## hydroxylated monoclinic HfO2(-111), with 2.3 terminal OH and 2.3 bridging OH per nm², surface Hf atom (bonded to 6 O, and to S of the adsorbate; 1.8 Å below the adsorbate-free surface's top heavy atom) beside intact adsorbed H2S, coverage 0.76 per nm²
r2SCAN+rVV10 results
shortest Hf-O bond distance: 2.04 angstrom
d_max(Hf–O): 2.24 angstrom
Hf–S(ads) bond length: 2.82 angstrom